DFT results

CuY₄Te₃ (R3̄m), temperature: 300
functional: Boltzmann equation in the hybrid HSE06
remark: without scattering by electrons; metallic, and in good metals electrons carry most of the heat; the lattice part leaves out scattering by electrons, so may be too high
orientation-averaged phonon thermal conductivity at 300 K calculated with the HSE06 hybrid functional: 5.2 W m⁻¹ K⁻¹
LTC in the most thermally resistive direction at 300 K from the phonon Boltzmann equation at the HSE06 level: 5.12 W m⁻¹ K⁻¹
max-to-min anisotropy ratio of the phonon thermal conductivity at 300 K from HSE06 BTE calculations: 1.05

MgAg₂GeTe₄ (I4̄), temperature: 300
functional: Boltzmann equation in the hybrid HSE06
orientation-averaged phonon thermal conductivity at 300 K calculated with the HSE06 hybrid functional: 1.2 W m⁻¹ K⁻¹
LTC in the most thermally resistive direction at 300 K from the phonon Boltzmann equation at the HSE06 level: 1.17 W m⁻¹ K⁻¹
max-to-min anisotropy ratio of the phonon thermal conductivity at 300 K from HSE06 BTE calculations: 1.03
mean relative phonon linewidth at 300 K (BTE, HSE06): 3.67 %
coherence fraction κC/κL at 300 K (HSE06, BTE): 6.52 %

Al₂GaN₃ (Cmc2₁), temperature: 300
functional: Boltzmann equation in the hybrid HSE06
orientation-averaged phonon thermal conductivity at 300 K calculated with the HSE06 hybrid functional: 111.1 W m⁻¹ K⁻¹
LTC in the most thermally resistive direction at 300 K from the phonon Boltzmann equation at the HSE06 level: 105.09 W m⁻¹ K⁻¹
max-to-min anisotropy ratio of the phonon thermal conductivity at 300 K from HSE06 BTE calculations: 1.14
mean relative phonon linewidth at 300 K (BTE, HSE06): 0.28 %
coherence fraction κC/κL at 300 K (HSE06, BTE): 0.17 %

ilmenite-type sodium niobate, temperature: 300
functional: Boltzmann equation in the hybrid HSE06
orientation-averaged phonon thermal conductivity at 300 K calculated with the HSE06 hybrid functional: 4.76 W m⁻¹ K⁻¹
LTC in the most thermally resistive direction at 300 K from the phonon Boltzmann equation at the HSE06 level: 2.57 W m⁻¹ K⁻¹
max-to-min anisotropy ratio of the phonon thermal conductivity at 300 K from HSE06 BTE calculations: 2.27
mean relative phonon linewidth at 300 K (BTE, HSE06): 2.72 %
coherence fraction κC/κL at 300 K (HSE06, BTE): 7.79 %

NaPtGaO4 (Imma), temperature: 300
functional: Boltzmann equation in the hybrid HSE06
orientation-averaged phonon thermal conductivity at 300 K calculated with the HSE06 hybrid functional: 24.1 W m⁻¹ K⁻¹
LTC in the most thermally resistive direction at 300 K from the phonon Boltzmann equation at the HSE06 level: 18.80 W m⁻¹ K⁻¹
max-to-min anisotropy ratio of the phonon thermal conductivity at 300 K from HSE06 BTE calculations: 1.80
mean relative phonon linewidth at 300 K (BTE, HSE06): 0.92 %
coherence fraction κC/κL at 300 K (HSE06, BTE): 1.22 %

ZrTiInN (P63mc), temperature: 300
functional: Boltzmann equation in the hybrid HSE06
remark: without scattering by electrons; metallic, and in good metals electrons carry most of the heat; the lattice part leaves out scattering by electrons, so may be too high
orientation-averaged phonon thermal conductivity at 300 K calculated with the HSE06 hybrid functional: 17.2 W m⁻¹ K⁻¹
LTC in the most thermally resistive direction at 300 K from the phonon Boltzmann equation at the HSE06 level: 6.58 W m⁻¹ K⁻¹
max-to-min anisotropy ratio of the phonon thermal conductivity at 300 K from HSE06 BTE calculations: 3.42

FeCu₂Na₃O₆ (C2/m), temperature: 300
functional: Boltzmann equation in the hybrid HSE06
remark: without scattering by spins, k-mesh untested
orientation-averaged phonon thermal conductivity at 300 K calculated with the HSE06 hybrid functional: 12.44 W m⁻¹ K⁻¹
LTC in the most thermally resistive direction at 300 K from the phonon Boltzmann equation at the HSE06 level: 7.99 W m⁻¹ K⁻¹
max-to-min anisotropy ratio of the phonon thermal conductivity at 300 K from HSE06 BTE calculations: 1.98

CdZn4Te5 (I-4), temperature: 300
functional: Boltzmann equation in the hybrid HSE06
orientation-averaged phonon thermal conductivity at 300 K calculated with the HSE06 hybrid functional: 8.59 W m⁻¹ K⁻¹
LTC in the most thermally resistive direction at 300 K from the phonon Boltzmann equation at the HSE06 level: 8.38 W m⁻¹ K⁻¹
max-to-min anisotropy ratio of the phonon thermal conductivity at 300 K from HSE06 BTE calculations: 1.04
mean relative phonon linewidth at 300 K (BTE, HSE06): 1.04 %
coherence fraction κC/κL at 300 K (HSE06, BTE): 1.28 %

Th₂CN₄ (P3̄m1), temperature: 300
functional: Boltzmann equation in the hybrid HSE06
orientation-averaged phonon thermal conductivity at 300 K calculated with the HSE06 hybrid functional: 8.7 W m⁻¹ K⁻¹
LTC in the most thermally resistive direction at 300 K from the phonon Boltzmann equation at the HSE06 level: 4.88 W m⁻¹ K⁻¹
max-to-min anisotropy ratio of the phonon thermal conductivity at 300 K from HSE06 BTE calculations: 2.17
mean relative phonon linewidth at 300 K (BTE, HSE06): 3.00 %
coherence fraction κC/κL at 300 K (HSE06, BTE): 4.00 %

MgCd2Te3 (Imm2), temperature: 300
functional: Boltzmann equation in the hybrid HSE06
orientation-averaged phonon thermal conductivity at 300 K calculated with the HSE06 hybrid functional: 5.39 W m⁻¹ K⁻¹
LTC in the most thermally resistive direction at 300 K from the phonon Boltzmann equation at the HSE06 level: 5.00 W m⁻¹ K⁻¹
max-to-min anisotropy ratio of the phonon thermal conductivity at 300 K from HSE06 BTE calculations: 1.15
mean relative phonon linewidth at 300 K (BTE, HSE06): 1.42 %
coherence fraction κC/κL at 300 K (HSE06, BTE): 1.15 %

Rb2Mn3O4 (Ibam), temperature: 300
functional: Boltzmann equation in the hybrid HSE06
remark: without scattering by spins
orientation-averaged phonon thermal conductivity at 300 K calculated with the HSE06 hybrid functional: 1.37 W m⁻¹ K⁻¹
LTC in the most thermally resistive direction at 300 K from the phonon Boltzmann equation at the HSE06 level: 0.99 W m⁻¹ K⁻¹
max-to-min anisotropy ratio of the phonon thermal conductivity at 300 K from HSE06 BTE calculations: 1.90

Pt₂Y₆C (C2/m), temperature: 300
functional: Boltzmann equation in the hybrid HSE06
remark: without scattering by electrons or spins, k-mesh untested; metallic, and in good metals electrons carry most of the heat; the lattice part leaves out scattering by electrons, so may be too high
orientation-averaged phonon thermal conductivity at 300 K calculated with the HSE06 hybrid functional: 2.06 W m⁻¹ K⁻¹
LTC in the most thermally resistive direction at 300 K from the phonon Boltzmann equation at the HSE06 level: 1.74 W m⁻¹ K⁻¹
max-to-min anisotropy ratio of the phonon thermal conductivity at 300 K from HSE06 BTE calculations: 1.43